First-principles data

r2SCAN meta-GGA run on ordered Hf0.5Zr0.5O2 (P-1, #2), point defect Cr_i, ordered phase of the alloy finished: Cr–O nearest-neighbour bond length for charge +5 = 1.74 Å, Cr–O nearest-neighbour bond length for charge +4 = 1.81 Å, Cr–O nearest-neighbour bond length for charge +3 = 1.91 Å, Cr–O nearest-neighbour bond length for charge +2 = 1.93 Å, Cr–O nearest-neighbour bond length for charge +1 = 1.96 Å, Cr–O nearest-neighbour bond length for charge -3 = 1.97 Å